Computed values

OsPtLi2O6 (space group #148) | revTPSS | density of states within about 0.2 eV of the Fermi energy: 0.426 states/eV per atom
Sc2GaAlO6 (space group Cm) | GGA-PBE | atomic volume: 11.3 Å3/atom
ZnMg7Se8 (space group #65) | MACE-MPA-0 (machine-learned potential) | isotropic shear modulus μ (Hill approximation): 39.94 GPa | E_VRH: 98.85 GPa | isotropic Poisson ratio (VRH): 0.237 | isotropic aggregate VP: 5.159 km/s | transverse sound velocity vt of the polycrystalline aggregate: 3.027 km/s | Debye temperature ΘD from the average sound velocity: 364.2 K
In3Ga2AlP6 (space group C2), on the lattice of In3Ga2AlAs6 | GGA-PBEsol | lowest q = 0 optical phonon frequency ν_opt (minus sign if imaginary): 77.13 1/cm